Relaxed structures from a DFT study of these cases:
- C on O's site with added H near the interface of amorphous Al2O3 on amorphous InGa3Zn2O8
- C on O's site near the interface of amorphous Al2O3 on amorphous InGa3Zn2O8

They can include metastable forms and reference structures, such as a clean host or a free molecule. Learned potentials proposed many of the starting structures, and made any amorphous part.

A periodic cell (Al52CGa30HIn10O157Zn20, net moment 1 μB), relaxed in r2SCAN:
271
Lattice="11 0 0 0 11 0 0 0 25.3497" pbc="T T T"
Ga 8.366 3.894 0.24
O 7.874 9.369 0.245
O 0.3 9.902 0.298
In 2.522 3.889 0.437
Zn 7.572 0.335 0.712
Zn 3.624 0.647 0.693
O 5.615 7.176 0.753
Ga 9.597 9.079 0.94
Ga 5.54 5.219 0.992
Ga 3.435 7.329 1.044
O 5.791 3.179 1.223
O 3.682 5.455 1.174
O 8.944 5.456 1.158
In 10.977 6.178 1.245
O 1.511 7.713 1.215
O 8.977 2.806 1.623
O 3.005 2.274 1.676
Zn 10.922 2.876 1.699
O 3.314 10.069 1.742
O 0.37 0.994 1.775
Zn 1.459 9.681 1.92
O 8.995 10.543 2.146
O 6.27 0.339 2.163
O 0.779 4.472 2.335
O 9.864 7.777 2.335
Ga 6.006 2.072 2.639
O 5.984 5.479 2.837
Zn 8.299 6.362 2.783
O 3.923 7.79 2.829
O 7.258 7.959 3.128
Ga 10.301 0.368 3.161
Zn 8.674 3.588 3.319
Ga 5.617 7.257 3.375
In 7.29 9.988 3.439
Ga 2.803 1.998 3.456
Ga 3.861 9.826 3.48
O 0.38 9.814 3.607
O 4.625 2.513 3.895
O 0.968 6.729 3.919
O 7.238 2.385 3.984
Zn 4.755 4.549 3.956
Ga 10.704 8.059 3.97
O 2.862 0.325 4.115
Ga 1.268 4.818 4.09
O 9.945 1.823 4.28
O 8.691 5.181 4.313
Zn 2.802 7.146 4.442
O 5.447 9.768 4.398
O 1.727 2.942 4.562
O 3.095 5.203 4.734
O 8.6 10.635 4.963
O 3.024 8.925 5.107
Zn 1.632 10.321 5.134
O 5.183 7.202 5.212
Ga 8.251 1.462 5.272
Ga 5.44 2.394 5.613
O 9.963 7.945 5.621
O 5.862 4.216 5.667
Zn 10.69 2.863 5.799
O 0.483 4.671 5.822
Ga 4.77 8.877 6.029
In 7.769 4.952 6.21
O 6.626 1.15 6.261
O 8.737 2.826 6.527
Zn 4.773 5.846 6.461
In 2.378 3.857 6.582
Zn 10.688 6.281 6.595
O 0.512 10.303 6.635
In 8.947 9.431 6.673
O 3.976 2.426 6.764
O 6.903 9.036 7.123
O 4.56 10.456 7.053
O 0.875 2.378 7.362
O 1.291 7.069 7.367
O 9.135 5.69 7.505
Ga 6.35 10.763 7.607
Zn 1.51 0.549 7.715
O 6.264 5.941 7.724
Ga 0.806 8.757 7.681
O 3.579 5.106 7.792
O 4.201 8.018 7.873
O 8.509 0.103 8.111
O 10.078 8.889 8.443
Ga 4.366 1.89 8.476
In 7.903 2.229 8.463
Zn 2.79 6.741 8.678
Ga 3.832 9.77 8.685
O 6.042 1.211 8.819
O 1.982 9.512 8.836
O 3.074 0.708 8.917
In 6.129 7.747 8.884
Ga 5.349 4.798 9.011
Ga 0.201 2.648 9.1
O 7.028 3.967 9.257
Zn 8.672 5.147 9.293
O 9.514 3.161 9.524
O 0.1 0.793 9.61
O 1.441 3.873 9.632
O 5.541 9.743 9.577
O 4.349 3.27 9.696
Ga 9.463 10.854 9.752
O 7.875 7.338 9.914
Ga 9.627 7.877 9.903
O 4.895 6.22 10.127
Zn 1.751 10.917 10.319
O 10.098 6.179 10.351
O 1.93 7.008 10.462
O 8.155 0.932 10.625
Zn 6.239 0.24 10.681
Ga 2.827 3.227 10.714
O 9.88 9.455 10.998
In 0.82 5.348 11.138
O 2.959 9.76 11.291
O 2.23 1.623 11.429
In 9.002 2.59 11.648
H 5.712 3.905 11.614
Zn 8.024 6.496 11.745
Ga 2.305 8.164 11.833
O 10.951 3.385 11.993
O 2.741 4.547 11.975
Ga 4.826 6.156 11.99
O 5.156 1.056 12.059
O 8.372 4.653 12.123
O 6.28 7.231 12.285
Zn 3.512 0.192 12.458
C 5.357 4.216 12.609
Ga 0.922 1.598 12.772
O 3.592 7.311 12.91
Ga 10.008 9.139 12.87
O 10.107 1.151 13.005
O 0.748 8.321 13.016
O 8.671 7.889 13.074
Ga 5.825 2.299 13.217
O 0.467 5.657 13.267
O 7.639 2.536 13.445
O 1.814 0.093 13.488
Ga 6.892 8.392 13.547
Zn 3.589 4.139 13.637
Al 0.103 4.026 13.661
O 6.704 10.173 13.671
Al 8.106 4.237 13.789
O 1.335 2.843 14.08
Al 0.688 7.041 14.27
O 9.866 9.982 14.531
O 9.644 3.934 14.629
O 7.549 5.621 14.748
Al 3.767 7.502 14.732
Ga 9.655 0.83 14.785
O 5.492 1.581 14.973
O 4.232 5.729 15.021
O 5.835 7.666 15.029
O 3.4 9.316 14.999
Al 6.502 0.054 15.141
Al 2.034 10.5 15.104
O 2.118 6.805 15.217
O 10.399 7.262 15.428
O 3.286 3.495 15.519
Al 5.912 5.853 15.581
O 8.094 0.522 15.829
Al 8.782 6.558 15.781
Al 1.55 2.54 15.869
Al 2.588 5.202 15.927
O 2.405 0.977 16.013
O 10.675 1.888 16.025
Al 10.079 8.963 16.046
Al 4.809 2.779 16.15
O 0.906 4.306 16.149
O 8.331 8.288 16.079
O 0.799 9.665 16.084
O 5.81 9.939 16.345
Al 9.957 3.603 16.44
O 5.924 4.157 16.358
Al 4.161 9.433 16.618
Al 6.64 8.326 16.662
O 9.079 5.199 16.907
O 8.22 2.901 16.987
O 4.183 7.734 17.001
O 6.806 6.426 17.104
Al 7.415 4.441 17.326
Al 8.077 1.242 17.474
O 4.452 2.011 17.65
O 3.06 10.235 17.633
O 2.753 5.379 17.655
O 1.701 2.557 17.811
Al 1.323 9.651 17.793
Al 2.836 1.056 17.917
O 10.306 9.122 18.083
O 10.441 3.487 18.246
Al 3.045 7.055 18.174
O 6.65 0.636 18.307
Al 1.294 4.38 18.26
O 1.551 7.987 18.256
O 6.92 8.61 18.393
O 9.482 0.802 18.461
Al 0.06 1.811 18.523
O 1.041 0.219 18.592
O 0.222 5.77 18.567
Al 7.349 6.902 18.879
Al 10.882 7.463 18.95
O 7.608 4.829 19.046
Al 9.57 5.099 18.958
O 9.097 6.917 19.05
Al 5.277 1.601 19.208
Al 9.569 10.242 19.342
Al 6.493 10.107 19.379
O 3.561 0.964 19.655
O 4.866 9.381 19.71
O 3.593 6.852 19.815
O 1.97 4.282 20.044
O 6.094 2.962 20.119
O 6.088 6.497 20.067
O 8.073 10.046 20.222
O 0.581 1.902 20.253
Al 1.09 0.164 20.49
Al 6.266 4.754 20.513
O 5.879 0.514 20.618
O 2.225 9.767 20.588
O 9.876 4.751 20.678
O 0.299 7.526 20.675
Al 5.029 7.859 20.693
Al 3.896 10.504 20.686
Al 3.039 5.513 20.803
O 10.549 10.33 20.775
Al 1.403 3.066 21.225
O 4.475 4.628 21.372
Al 6.686 1.879 21.484
Al 0.146 5.857 21.538
Al 1.847 8.168 21.548
O 6.367 8.575 21.687
O 1.906 6.263 21.927
O 3.695 8.229 21.927
Al 7.722 9.577 21.908
O 8.365 2.366 21.986
O 7.291 4.909 22.034
O 2.783 2.476 22.241
Al 8.984 4.248 22.161
O 1.123 0.405 22.284
O 0.493 3.989 22.392
O 4.037 10.966 22.481
Al 10.737 10.183 22.606
Al 4.226 3.426 22.661
O 9.212 9.063 22.732
O 5.726 2.499 22.843
O 9.883 6.055 22.776
O 7.221 0.097 22.875
Al 2.593 0.851 23.052
O 0.929 8.836 23.051
O 5.087 6.389 23.441
Al 8.544 1.362 23.47
Al 6.663 5.771 23.465
Al 4.298 7.911 23.524
Al 5.487 10.802 23.539
Al 9.329 7.482 23.569
O 10.05 0.483 23.886
O 9.334 3.793 23.958
Al 0.101 3.973 24.078
O 7.665 7.111 24.074
O 5.458 9.151 24.19
O 4.106 3.498 24.425
O 2.178 0.567 24.708
O 2.968 8.008 24.674
Al 5.766 2.616 24.774
O 6.691 4.572 24.841
Al 1.146 8.39 24.801
O 5.184 0.882 24.898
O 7.599 1.929 24.871
O 0.983 5.171 25.003
O 10.354 7.71 25.003
O 0.568 2.603 25.096
Al 6.657 8.194 25.101
Al 0.468 0.756 25.249

A periodic cell (Al52CGa30HIn10O157Zn20, charge +3), relaxed in r2SCAN:
271
Lattice="11 0 0 0 11 0 0 0 25.3497" pbc="T T T"
O 7.861 9.339 0.194
O 0.282 9.854 0.33
Ga 8.328 4.011 0.391
In 2.514 3.847 0.567
O 5.515 7.196 0.586
Zn 7.551 0.248 0.668
Zn 3.604 0.563 0.656
Ga 9.574 9.046 0.934
Ga 5.512 5.238 0.985
Ga 3.435 7.345 1.026
O 5.862 3.135 1.228
O 3.67 5.454 1.199
O 8.995 5.519 1.198
O 1.512 7.697 1.193
In 0.027 6.173 1.288
O 8.965 2.82 1.637
O 3.032 2.17 1.691
O 3.295 10.004 1.731
O 0.361 0.935 1.819
Zn 10.913 2.804 1.757
Zn 1.436 9.646 1.944
O 6.249 0.298 2.139
O 8.976 10.518 2.116
O 0.836 4.4 2.315
O 9.882 7.774 2.339
Ga 6.032 2.025 2.639
O 6.009 5.508 2.796
Zn 8.324 6.394 2.82
O 3.946 7.762 2.822
O 7.248 7.972 3.047
Ga 10.261 0.302 3.202
Zn 8.695 3.571 3.364
Ga 5.634 7.27 3.416
In 7.285 9.987 3.433
Ga 2.837 1.937 3.478
Ga 3.86 9.793 3.462
O 0.379 9.776 3.632
O 0.973 6.673 3.84
O 4.652 2.506 3.878
Zn 4.795 4.535 3.906
O 7.256 2.364 3.992
Ga 10.722 8.017 3.977
O 2.878 0.272 4.149
Ga 1.296 4.778 4.076
O 9.971 1.844 4.276
O 8.75 5.19 4.309
Zn 2.801 7.103 4.377
O 5.443 9.706 4.382
O 1.76 2.911 4.565
O 3.134 5.179 4.708
O 8.698 10.636 4.875
O 2.999 8.863 5.096
Zn 1.621 10.268 5.149
O 5.244 7.193 5.24
Ga 8.308 1.454 5.277
Ga 5.546 2.4 5.556
O 5.948 4.233 5.612
O 10.013 7.9 5.639
Zn 10.77 2.847 5.783
O 0.534 4.671 5.822
Ga 4.704 8.854 6.01
O 6.672 1.079 6.168
In 7.851 4.96 6.197
Zn 4.861 5.791 6.426
O 8.755 2.852 6.539
In 2.469 3.853 6.526
Zn 10.731 6.255 6.632
In 9.075 9.479 6.629
O 0.471 10.265 6.646
O 4.096 2.469 6.728
O 4.606 10.458 7.008
O 7.064 9.05 7.169
O 0.989 2.392 7.339
O 9.154 5.716 7.549
O 1.286 7.056 7.483
Ga 6.395 10.758 7.53
Zn 1.551 0.525 7.683
O 3.639 5.113 7.771
O 6.335 5.864 7.757
O 4.258 8.046 7.828
Ga 0.79 8.746 7.753
O 8.691 0.186 7.984
Ga 4.474 1.926 8.426
In 8.078 2.22 8.498
O 10.049 8.91 8.518
Zn 2.877 6.773 8.636
O 6.173 1.262 8.739
Ga 3.885 9.806 8.658
In 6.221 7.771 8.804
O 2.021 9.598 8.771
O 3.174 0.762 8.866
Ga 5.319 4.881 9.019
Ga 0.354 2.735 9.06
Zn 8.864 5.207 9.374
O 9.668 3.256 9.484
O 7.105 4.053 9.488
O 5.62 9.768 9.495
O 0.213 0.882 9.578
Ga 9.613 10.847 9.609
O 4.507 3.297 9.679
O 1.595 3.945 9.666
O 4.86 6.365 10.032
Ga 9.493 7.924 10.007
O 7.774 7.269 10.145
Zn 1.863 0.125 10.28
O 10.195 6.295 10.36
O 8.318 0.989 10.481
H 7.201 3.947 10.475
Zn 6.416 0.237 10.55
O 2.187 6.983 10.567
Ga 3.005 3.332 10.721
O 9.857 9.533 10.959
In 0.874 5.42 11.12
O 2.969 9.887 11.178
O 2.498 1.735 11.466
In 9.317 2.51 11.633
Ga 4.216 6.31 11.772
Ga 2.153 8.402 11.769
O 8.183 4.289 11.91
O 0.165 3.556 12.02
O 3.197 4.687 11.973
Zn 7.595 6.497 12.027
O 5.509 0.627 12.174
Zn 3.723 0.14 12.434
O 5.799 6.142 12.678
O 10.444 1.078 12.838
Ga 1.194 1.633 12.803
Ga 9.893 9.341 12.809
O 3.45 7.667 12.883
O 8.293 8.318 12.903
O 0.631 8.52 12.915
O 0.722 5.832 13.243
O 2.137 0.194 13.573
O 8.072 1.996 13.579
O 5.32 3.074 13.559
Ga 6.329 1.247 13.689
Al 8.054 4.057 13.681
Al 0.329 4.204 13.728
Zn 3.539 3.984 13.773
O 1.637 2.964 14.008
C 6.115 3.99 14.015
O 7.856 5.905 14.188
Al 0.752 7.277 14.21
O 9.706 4.04 14.348
Ga 7.181 8.861 14.254
Al 5.873 5.897 14.518
O 9.664 10.149 14.462
O 6.686 10.555 14.534
Ga 9.483 1.069 14.594
Al 3.736 7.699 14.685
O 4.018 5.829 14.779
O 5.667 7.815 14.843
O 10.343 7.624 15.206
O 3.551 9.489 15.233
Al 2.205 10.652 15.212
O 2.079 7.126 15.315
Al 8.837 6.727 15.393
O 5.46 1.422 15.47
O 10.693 2.109 15.793
O 3.249 3.629 15.793
O 0.824 4.507 15.768
Al 1.469 2.739 15.863
Al 2.578 5.421 15.872
O 7.962 8.217 15.916
Al 10.101 9.26 15.978
O 0.816 9.893 16.016
O 8.424 0.626 16.135
O 2.541 1.224 16.091
Al 9.951 3.871 16.145
Al 4.121 2.182 16.247
Al 6.647 0.275 16.262
O 8.042 3.285 16.319
O 6.362 5.913 16.39
O 9.157 5.513 16.627
Al 6.22 7.718 16.709
Al 4.175 9.479 16.918
Al 7.528 4.798 17.006
O 4.281 7.719 17.046
O 5.869 9.894 17.149
Al 8.41 1.888 17.412
O 2.737 5.511 17.627
O 2.925 10.34 17.715
O 6.775 1.38 17.824
Al 1.19 9.691 17.772
O 1.474 2.772 17.851
O 10.244 9.207 17.91
O 4.183 1.994 18
O 9.883 3.377 18.005
Al 2.583 1.106 18.236
O 1.511 7.996 18.224
Al 3.106 7.148 18.29
O 6.72 7.911 18.399
O 0.856 0.327 18.477
Al 1.595 4.481 18.495
O 0.231 5.582 18.539
O 9.396 0.994 18.576
Al 10.897 1.956 18.595
O 7.669 4.904 18.753
Al 9.558 4.998 18.925
Al 10.917 7.345 18.937
Al 5.579 1.614 19.05
O 9.179 6.859 19.175
Al 9.481 10.349 19.187
Al 7.447 6.643 19.323
Al 6.191 9.494 19.253
O 4.435 8.894 19.458
O 7.896 9.997 19.811
O 5.384 0.084 19.856
O 3.531 6.545 19.884
O 2.797 0.885 19.999
O 1.974 4.195 20.221
O 0.37 1.969 20.281
O 6.236 2.743 20.327
O 6.048 6.165 20.318
Al 1.08 0.187 20.426
O 2.036 9.593 20.542
Al 3.725 10.367 20.456
O 9.845 4.686 20.643
O 0.326 7.377 20.654
Al 4.868 7.594 20.671
O 10.433 10.353 20.665
Al 6.052 4.5 20.887
Al 2.98 5.402 21.057
O 6.33 8.597 21.083
Al 1.305 2.934 21.341
O 4.366 4.404 21.539
Al 0.095 5.796 21.564
Al 1.756 8.121 21.581
Al 7.646 9.625 21.573
Al 6.87 1.824 21.781
O 3.618 8.106 21.909
O 8.524 2.367 22.125
O 1.812 6.173 22.095
O 1.011 0.388 22.224
Al 9.071 4.226 22.195
O 7.313 4.752 22.16
O 6.874 0.096 22.35
O 3.951 10.881 22.315
O 2.643 2.425 22.441
O 0.3 3.895 22.439
Al 10.632 10.205 22.513
O 9.057 9.1 22.579
Al 4.134 3.252 22.85
O 9.786 6.003 22.765
O 5.722 2.481 22.938
Al 2.514 0.696 22.994
O 0.797 8.821 23.023
O 5.102 6.345 23.245
Al 5.375 10.752 23.371
Al 6.672 5.744 23.501
Al 9.292 7.525 23.499
Al 4.251 7.825 23.505
Al 8.954 1.837 23.772
O 5.5 9.08 23.939
O 10.1 0.513 23.971
O 7.632 7.138 23.986
O 9.366 3.646 24.119
Al 0.161 3.923 24.174
O 4.122 3.422 24.577
O 2.932 8.004 24.636
O 2.163 0.415 24.666
O 5.145 0.749 24.817
O 7.565 1.81 24.846
Al 5.765 2.471 24.847
Al 1.096 8.387 24.783
O 6.729 4.652 24.924
O 1.01 5.151 25.035
O 10.306 7.705 24.953
Al 6.633 8.213 25.015
O 0.631 2.542 25.152
Al 0.5 0.68 25.299

A periodic cell (Al52CGa30HIn10O157Zn20, charge +4, net moment 1 μB), relaxed in r2SCAN:
271
Lattice="11 0 0 0 11 0 0 0 25.3497" pbc="T T T"
O 7.843 9.348 0.195
O 0.259 9.856 0.335
Ga 8.263 4.05 0.373
O 5.426 7.13 0.365
In 2.479 3.84 0.542
Zn 7.51 0.255 0.672
Zn 3.589 0.586 0.662
Ga 9.55 9.062 0.946
Ga 5.476 5.225 0.953
Ga 3.374 7.308 1.02
O 5.892 3.19 1.211
O 3.633 5.433 1.214
O 8.911 5.572 1.173
O 1.473 7.695 1.207
In 10.97 6.178 1.302
O 8.925 2.888 1.644
O 3.038 2.199 1.686
O 3.275 10.036 1.738
O 0.345 0.956 1.804
Zn 10.867 2.818 1.763
Zn 1.426 9.648 1.936
O 8.956 10.54 2.12
O 6.229 0.339 2.16
O 0.779 4.417 2.327
O 9.848 7.795 2.357
Ga 6.036 2.076 2.634
O 5.993 5.555 2.753
Zn 8.276 6.435 2.824
O 3.946 7.776 2.773
O 7.188 8.029 2.935
Ga 10.254 0.329 3.186
Zn 8.659 3.668 3.361
Ga 5.616 7.302 3.413
In 7.273 10.019 3.445
Ga 2.845 1.978 3.475
Ga 3.87 9.837 3.451
O 0.369 9.806 3.625
O 0.941 6.692 3.841
O 4.654 2.567 3.864
Zn 4.795 4.595 3.903
O 7.251 2.425 3.986
Ga 10.708 8.048 3.981
Ga 1.278 4.794 4.073
O 2.916 0.318 4.16
O 9.983 1.865 4.252
O 8.704 5.267 4.341
Zn 2.78 7.118 4.314
O 5.436 9.711 4.399
O 1.761 2.935 4.568
O 3.119 5.209 4.69
O 8.676 10.674 4.894
O 2.978 8.87 5.052
Zn 1.627 10.304 5.102
Ga 8.321 1.512 5.245
O 5.227 7.204 5.224
Ga 5.535 2.464 5.548
O 5.937 4.283 5.624
O 10.042 7.983 5.662
Zn 10.749 2.887 5.785
O 0.532 4.7 5.822
Ga 4.643 8.833 6.002
O 6.67 1.143 6.153
In 7.841 5.005 6.265
O 8.78 2.89 6.502
In 2.475 3.881 6.514
Zn 4.851 5.829 6.451
Zn 10.734 6.297 6.604
O 4.08 2.449 6.723
In 9.086 9.549 6.658
O 0.601 10.321 6.68
O 4.555 10.422 7.017
O 7.086 9.126 7.234
O 0.989 2.425 7.336
Ga 6.338 10.794 7.415
O 1.277 7.072 7.501
Zn 1.671 0.613 7.596
O 9.186 5.792 7.58
O 6.343 5.993 7.724
Ga 0.855 8.789 7.749
O 3.659 5.096 7.784
O 4.245 8.017 7.828
O 8.799 0.263 8.003
Ga 4.472 1.912 8.426
In 8.03 2.225 8.459
O 10.111 8.957 8.49
Zn 2.867 6.736 8.584
O 6.134 1.155 8.729
Ga 3.882 9.762 8.701
In 6.211 7.805 8.841
O 3.151 0.741 8.858
O 2.053 9.469 8.925
Ga 5.485 4.821 9
Ga 0.353 2.703 9.058
O 7.145 3.969 9.176
Zn 8.791 5.112 9.323
O 9.681 3.238 9.505
O 5.51 9.683 9.649
O 0.213 0.902 9.68
O 4.511 3.275 9.675
O 1.571 3.942 9.675
Ga 9.608 10.901 9.666
Ga 9.537 7.949 9.901
O 5.042 6.25 10.126
O 7.808 7.386 10.134
Zn 1.844 0.045 10.274
O 8.272 0.982 10.535
O 10.116 6.31 10.477
Zn 6.348 0.225 10.554
O 2.31 6.879 10.629
Ga 2.995 3.28 10.683
O 9.867 9.52 10.973
In 0.837 5.37 11.117
O 2.975 9.895 11.282
O 2.457 1.712 11.451
In 9.292 2.551 11.567
H 6.087 3.827 11.658
Ga 4.05 6.197 11.653
Zn 8.21 6.433 11.834
Ga 2.232 8.367 11.801
O 8.493 4.521 11.992
O 3.127 4.589 11.991
O 5.437 0.83 12.145
O 0.181 3.495 12.082
Zn 3.672 0.244 12.451
C 5.971 4.179 12.682
Ga 1.127 1.691 12.772
O 5.655 5.504 12.825
Ga 9.967 9.272 12.808
O 10.354 1.122 12.871
O 3.556 7.55 12.872
O 0.703 8.471 12.938
O 8.439 8.092 13.002
O 0.741 5.808 13.225
O 2.039 0.234 13.562
Ga 6.284 1.399 13.65
O 7.99 2.246 13.585
O 5.374 3.34 13.566
Al 8.166 4.092 13.672
Zn 3.496 3.952 13.824
Al 0.376 4.202 13.782
O 1.669 2.957 14.044
Al 0.778 7.221 14.23
Ga 7.247 8.881 14.208
O 9.756 4.154 14.428
O 7.679 5.694 14.372
O 6.777 10.607 14.355
O 9.687 10.092 14.454
Ga 9.523 1.062 14.59
Al 5.886 5.975 14.676
Al 3.756 7.662 14.68
O 5.703 7.792 14.716
O 4.111 5.767 14.889
O 3.51 9.464 15.139
O 10.357 7.549 15.215
Al 2.166 10.645 15.171
O 2.131 7.059 15.294
O 5.446 1.419 15.39
Al 8.831 6.672 15.398
O 10.707 2.125 15.79
O 0.874 4.509 15.819
Al 1.494 2.73 15.906
O 3.274 3.606 15.856
O 7.963 8.182 15.871
O 8.415 0.667 16.044
Al 2.644 5.415 15.991
Al 10.141 9.199 15.981
O 0.839 9.837 16.021
Al 6.657 0.248 16.141
O 2.55 1.189 16.09
Al 9.985 3.887 16.205
Al 4.128 2.137 16.261
O 7.999 3.292 16.333
O 6.339 5.957 16.483
O 9.154 5.513 16.676
Al 6.246 7.838 16.741
Al 4.162 9.477 16.8
O 5.881 9.793 16.856
Al 7.524 4.804 17.043
O 4.306 7.734 17.015
Al 8.384 1.864 17.39
O 2.816 5.55 17.738
O 2.965 10.293 17.713
O 6.762 1.26 17.769
Al 1.216 9.65 17.791
O 1.495 2.761 17.873
O 10.249 9.178 17.901
O 4.207 1.918 18.002
O 9.874 3.347 18.013
Al 2.603 1.054 18.26
O 1.559 7.968 18.264
O 6.784 7.959 18.42
O 0.875 0.301 18.458
O 9.394 0.945 18.521
Al 1.649 4.482 18.541
O 0.249 5.537 18.543
Al 3.251 7.247 18.462
Al 10.899 1.924 18.582
O 7.681 4.871 18.785
Al 5.596 1.489 19.039
Al 9.576 4.971 18.954
Al 10.966 7.293 18.96
O 9.206 6.831 19.184
Al 9.46 10.311 19.19
Al 7.47 6.63 19.314
Al 6.178 9.357 19.447
O 4.423 8.708 19.514
O 5.344 10.952 19.828
O 7.889 9.978 19.874
O 2.803 0.818 20.016
O 3.526 6.505 20.049
O 0.354 1.933 20.273
O 6.25 2.656 20.296
O 1.954 4.161 20.272
O 6.062 6.129 20.266
Al 1.068 0.158 20.42
O 1.98 9.551 20.51
Al 3.687 10.252 20.5
O 9.853 4.66 20.665
O 0.347 7.313 20.682
O 10.418 10.337 20.664
Al 6.066 4.449 20.812
Al 4.893 7.448 20.943
Al 2.965 5.326 21.145
O 6.344 8.567 21.157
Al 1.263 2.891 21.363
O 4.396 4.339 21.539
Al 0.111 5.752 21.61
Al 1.741 8.101 21.609
Al 7.667 9.619 21.633
Al 6.894 1.808 21.783
O 3.557 8.274 21.966
O 8.532 2.364 22.135
O 7.29 4.733 22.121
O 1.003 0.367 22.219
Al 9.048 4.223 22.204
O 1.823 6.145 22.179
O 3.953 10.911 22.33
O 6.88 0.091 22.362
O 2.617 2.405 22.449
O 0.289 3.88 22.462
Al 10.625 10.197 22.52
O 9.068 9.095 22.614
Al 4.135 3.179 22.829
O 9.773 5.984 22.782
O 5.143 6.559 22.835
O 5.721 2.425 22.932
Al 2.497 0.681 23
O 0.77 8.81 23.036
Al 6.616 5.791 23.401
Al 5.373 10.811 23.389
Al 9.283 7.509 23.512
Al 4.23 7.918 23.539
Al 8.952 1.846 23.789
O 7.597 7.151 23.943
O 10.096 0.523 23.975
O 5.489 9.142 23.97
O 9.335 3.66 24.129
Al 0.127 3.94 24.191
O 4.121 3.452 24.547
O 2.894 7.982 24.648
O 2.147 0.417 24.674
O 5.141 0.786 24.85
Al 5.769 2.505 24.836
O 6.654 4.674 24.825
Al 1.058 8.379 24.794
O 7.557 1.822 24.854
O 10.276 7.7 24.973
Al 6.627 8.227 24.998
O 0.973 5.17 25.051
O 0.619 2.557 25.153
Al 0.486 0.688 25.301
